Task: estimate the RPBE result for Ag/Ta(110) (single adatom, 1.5% biaxial compression) (remark: the same calculation in r2SCAN+rVV10 missed its lab check on metal adatoms).
Answer: energy of adsorption from the free atom (negative for stable adsorption) -2.613 eV

Q: What does r2SCAN ΔSCF on HSE06 geometries give for a Si atom (bonded to 4 O at 1.58 to 1.80 Å; 2.6 Å from the defect's centre; 3.8 Å into the amorphous SiO2 from the interface) at an O vacancy (charge +2; 5.4 Å into the amorphous SiO2 from the interface) in a stack of SiO2 on (1-100) 4H-SiC (remark: atoms' shifts narrowly missed their lab check; one small model of the interface; the frozen core made Si's shifts 12% too large in test molecules; includes this model's interface dipole)?
A: The Si 2p core-level shift (CLS) referenced to the average binding energy inside the 4H-SiC with the defect absent is 4.84 eV.

Q: What does RPBE//rev-vdW-DF2 give for the reaction AlH(CH3)2* → AlH(CH3)* + CH3* on Al/Cu-terminated η2-CuAl(001) (axes b < c < a) (remark: this method puts whole depositions too far uphill)?
A: The energy of reaction with all species adsorbed separately is -0.43 eV.

Q: What does ωB97X-D3(BJ) give for the reactant complex of the gas-phase protolysis Al(CH3CH(CH3)O)(CH3)2 + CH3C(O)OH → Al(CH3CH(CH3)O)(CH3C(O)O)(CH3) + CH4 (singlet)?
A: The H–C separation for the bond created by the reaction is 1.95 Å and the H-C MBO (bond formed on reaction) is 0.12.

Q: What does G0W0@ωB97X-D3(BJ)//ωB97X-D3(BJ) give for gaseous In(CH2Ph)Cl2 (name: (benzyl)dichloroindium) (remark: not checked against measurements)?
A: The negative of the energy of occupied level 20 relative to vacuum, counted from the highest, degenerate levels grouped is 23.8 eV, the negative of the energy of occupied level 21 relative to vacuum, counted from the highest, degenerate levels grouped is 24.3 eV, the negative of the energy of occupied level 22 relative to vacuum, counted from the highest, degenerate levels grouped is 25.4 eV, the negative of the energy of occupied level 23 relative to vacuum, counted from the highest, degenerate levels grouped is 25.5 eV, the negative of the energy of occupied level 24 relative to vacuum, counted from the highest, degenerate levels grouped is 25.7 eV and the negative of the energy of occupied level 25 relative to vacuum, counted from the highest, degenerate levels grouped is 26.8 eV.

Q: What does HSE06 hybrid DFT give for La,Cl-codoped polar orthorhombic Hf0.5Zr0.5O2 (Pca2₁) with La on 6.25% of cation sites and Cl on 3.12% of anion sites (fully relaxed, one Hf15Zr15La2O62Cl2 special quasirandom structure (SQS), single-domain, x_1 along the long axis and x_3 along P, with P referenced to fluorite) (remark: not checked against measurements)?
A: The d33 is -2.0 pm/V, the d31 is -4.8 pm/V, the d32 is -3.3 pm/V, the d15 is -4.3 pm/V, the d24 is 7.6 pm/V and the effective piezoelectric coefficient d33,f of a clamped film along c is -4.15 pm/V.

Task: estimate the RPBE//r2SCAN+rVV10 result for the reaction O-WCl4* + N2H4 → O-WCl3(NHNH2)* + HCl (co-reactant's ligand exchange; following O-H* + WCl5 → O-WCl4* + HCl; the grafted W is bonded to one O and one OH of the surface) on α-cristobalite SiO2(101) surface with a single-silanol density of 4.9 nm⁻² (slab model with a 1.63 nm² lateral cell) (remark: r2SCAN+rVV10 missed its lab check on barriers; other bonds change too; the saddle may be that of another motion).
Answer: activation energy of the reverse reaction starting from the adsorbed products 0.14 eV and overall kinetic barrier for reaction and desorption (largest cumulative climb between any state and a later one) 1.32 eV

Task: estimate the r2SCAN-D4/SMD//B3LYP-D4 result for aqueous-phase silicon–oxygen bond scission by H3PO4 with H3O⁺ participation in silicon oxynitride modeled as the Si(NH2)3-OSiH3 cluster (reactants plus 3 explicit H2O, preformed etchant complex conc. 1 M, associative mechanism) (remark: this method missed its lab check).
Answer: ΔG of the reactant complex vs. separated reactants (25 °C) -32.2 kJ/mol, Gibbs energy of activation Δ‡G for TS1 measured from the isolated reactants (formation of the Si-O bond, 25 °C) -9.6 kJ/mol, relative free energy ΔG of the adduct IM1 at 25 °C (separated reactants taken as zero) -103.5 kJ/mol, ΔG(TS2, 2 H transfers) vs. separated reactants at 25 °C -86.4 kJ/mol, Gibbs free energy of the second intermediate (adduct) relative to the separated reactants at 25 °C -89.6 kJ/mol and ΔG(25 °C) for separated reactants → TS3 (H transfer accompanying Si–O formation) -72.9 kJ/mol

Task: estimate the RPBE//r2SCAN+rVV10 result for the reaction CH3* + H* → CH2* + H2(g) (elimination from an adsorbed fragment; the group's H leaves with the other site's H, and its C atom bonds to that site) at two bonded surface atoms (In-CH3 and N-H) on InN (10-10) surface, otherwise clean (slab model with a 1.61 nm² lateral cell) (remark: not checked against measurements; other bonds change too).
Answer: reaction energy to the separated products 1.73 eV, ΔE_rxn (adsorbed products, before desorption) 1.78 eV and energy required to desorb the gaseous product -0.05 eV

Q: What does r2SCAN meta-GGA give for In at the (11-22)[1-100] symmetric tilt grain boundary in hcp Ru (substituting on the most compressed Ru site, one solute atom per 0.95 nm²) (remark: this method missed its lab check)?
A: The E_seg relative to a substitutional site in bulk Ru (negative if bound) is -0.08 eV.

Q: What does r2SCAN meta-GGA give for the 12 O atoms (those within 4 Å of the defect) at an O vacancy (charge +2; the missing O was bonded to 2 Ga; nearest metals Ga at 2.5 Å, Ga at 2.9 Å, Ga at 3.2 Å, Ga at 3.4 Å and Ga at 3.6 Å) in am-Ga2O3 (remark: not checked against measurements; a learned potential made the glass; includes a lasting rearrangement of the glass; without the cell's charged background, about 0.2 eV higher per unit of positive charge)?
A: The mean O 1s ΔBE (initial state, same atoms, defective minus defect-free) is 0.08 eV.

Q: What does PBEsol on r2SCAN geometries give for La dissolved in RuTi (space group #221) (Δμi ≤ 0 and vacancy E_f ≥ 0 as the only bounds on the rich limits, no limits from other compounds) (remark: the same calculation in r2SCAN missed its lab check; this route is in doubt)?
A: The equilibrium activation energy for diffusion by the Ti vacancy mechanism, relative to its most stable site (Ru-rich limit) is 4.32 eV and the Q (V_Ti mechanism, equilibrium, Ti-rich, from the most stable site) is 5.83 eV.

Task: estimate the rev-vdW-DF2 result for Ir(cyclo[CCH2CH2CHCHCH2CH2CH])(EtCp) at Ir(100) (remark: an adsorbate's ring lies on the surface, and has nearly left its metal).
Answer: q_ads (Bader) -0.38 e, ΔΦ upon adsorption (1 adsorbate per 1.86 nm²) -1.30 eV and highest harmonic vibrational frequency of the adsorbate 3020 cm^-1

Task: estimate the r2SCAN+rVV10 result for the dangling orbital on arsenic coordinated by two Ga and one Al in the vicinity of the interface that Al2O3 forms with the As-terminated (001) surface of GaAs (1.0 Å into the GaAs from interface 2, the lower As-terminated (001) face of GaAs against Al2O3, total charge 0, reaction: As-H + H2O → As-OH + H2) (remark: one path at one site in one model; more than one step, with one saddle converged; not checked against measurements).
Answer: TS energy vs. isolated neutral passivated site + H2O(g) 2.35 eV

Task: estimate the HSE06-D3(BJ)//r2SCAN+rVV10 result for the reaction H2(g) + Cl* → H* + HCl(g) (exchange with a surface group; the molecule's H atom bonds to the surface group's Cl atom, and the rest of the molecule stays on the surface) at a surface Ga atom on otherwise clean GaAs(110) (a neighbouring As bears H, 1.35 nm² cell) (remark: not checked against measurements).
Answer: pre-reaction adsorption energy, negative when bound -0.14 eV and E(separated products) − E(separated reactants) 1.13 eV

Q: What does r2SCAN meta-GGA give for an In atom (with a share of the trapped electrons; neighbours O at 2.19, 2.19, 2.37 and 2.38 Å; nearest metal Ga at 2.64 Å; 4.89 Å from the defect) at an O vacancy holding one H (charge -1; as H on metal; the missing O was bonded to 1 In, 1 Ga and 1 Zn; nearest metals Zn at 1.7 Å, In at 2.0 Å, Ga at 2.6 Å, Ga at 3.4 Å and Ga at 3.6 Å) in amorphous InGaZnO4 quenched at 3 K/ps (remark: a learned potential made the glass; metals trap two of the electrons, and in HSE06 such forms are almost never as stable as charge +1)?
A: The s-electron gain inside the atomic sphere vs. the same atom with no defect is 0.17.

Q: What does r2SCAN+rVV10//rev-vdW-DF2 give for the reaction Si3H8* → SiH3SiHSiH3* + H* on Si-terminated MnP-type RhSi(011) (axes b < a < c) precovered with 4.4 CH2CHCH2 per nm² (1.58 nm² cell) (remark: the same calculation in rev-vdW-DF2 missed its lab check on clean surfaces' barriers; the saddle has no imaginary mode on a rigid slab; the barrier may be too low, as DFT didn't follow the whole path)?
A: The activation energy from the adsorbed reactant is 1.27 eV and the apparent activation energy relative to the gas-phase reactant is 0.79 eV.

Q: What does HSE06 hybrid DFT give for Ca on Al's site next to Cl on O's site in α-Al2O3 (space group R-3c) (in its lowest form at each charge) (remark: the supercell may bias an open shell's anisotropy; not checked against measurements)?
A: The minimum eigenvalue of the elastic dipole tensor P(q = +1), electron chemical potential at the VBM (positive for a defect that expands the host) is 29.1 eV, the intermediate principal value of the force dipole tensor (elastic dipole, positive for dilation of the crystal) in the +1 charge state, EF at the valence band top is 34.0 eV and the maximum eigenvalue of the elastic dipole tensor Pij for q = +1 and EF = E_VBM (positive = expansive) is 47.1 eV.

Task: estimate the ωB97M-V/SMD//B3LYP-D4 result for the second transition state (TS2) in the mechanism by which HCl cleaves the Y–O bond of Y(OH)2(H2O)-OY(OH)2(H2O) (a cluster representing Y2O3) in water (3 further explicit waters, etchant at 1 mol/L, its parts already together, a path on which the metal first binds the new group; at this point: Y-O breaks).
Answer: Wiberg index of the scissile Y–O bond to the leaving group 0.07

Task: estimate the LAK on r2SCAN geometries result for an In atom (bonded to 5 O; 3.07 Å from the defect) at an O vacancy with one H 2.1 Å away (charge -1; as H on metal; the missing O was bonded to 2 Ga and 1 Zn; the metals nearest to the vacant site are Ga at 1.4 Å, Ga at 1.4 Å, Zn at 2.1 Å, In at 3.1 Å and Zn at 3.1 Å) in amorphous oxide with a metal composition of In:Ga:Zn = 1:1:2 (remark: such values missed their lab check, which had only other elements; a learned potential made the glass; metals trap two of the electrons, and in HSE06 such forms are almost never as stable as charge +1).
Answer: indium-115 quadrupolar coupling C_Q -318 MHz

Q: What does HSE06 on r2SCAN geometries give for an O atom (bonded to 2 In and 1 Ga; 3.84 Å from the defect) at an O vacancy (charge 0; the missing O was bonded to 2 In and 1 Ga; nearest metals In at 1.7 Å, In at 1.9 Å, Ga at 2.0 Å, In at 3.6 Å and In at 3.8 Å) in amorphous ternary oxide containing indium and gallium in a mole ratio of 2 to 1 (remark: such values missed their lab check; a learned potential made the glass)?
A: The electric quadrupole coupling constant C_Q of the O-17 nucleus is 4.84 MHz.

Q: What does r2SCAN+rVV10 give for the etch step (*Ge)GeF3 + HF(g) + NH3(g) → *GeH + GeF4(g) + NH3(g) (HF breaking the last Ge-Ge back bond, with NH3 as the proton's relay; once the site has reacted with 2 HF) on H-terminated Ge(111) (one H per surface Ge atom) (simulation box with 1.25 nm² in-plane area) (remark: may include the relief of strain in an etched pit)?
A: The Δμ⊥ per cell (outward positive, post-step minus pre-step surface, any gas product gone) is 0.51 e Å.

Task: estimate the HSE06 on r2SCAN+rVV10 geometries result for a bilayer of α-In2Se3-type Al2Se3 (fourfold side up) on α-In2Se3-type Al2Se3 (fourfold side down) in AbBcA BaCcB stacking (sites lettered from the bottom, anions in capitals) (remark: not checked against measurements).
Answer: calculated band-gap energy 2.33 eV

Task: estimate the r2SCAN+rVV10 on rev-vdW-DF2 geometries result for an ordered monolayer of the carboxylic acid C13H10O2 (R-COOH → RCOO* + H*, R = biphenyl-4-yl, H* on a surface anion) on pristine GaN(10-10) (remark: this kind of calculation missed its lab check).
Answer: coverage Γ of lowest E per molecule (tested at 2.43, 3.04 and 4.06) 3.04 molecules/nm²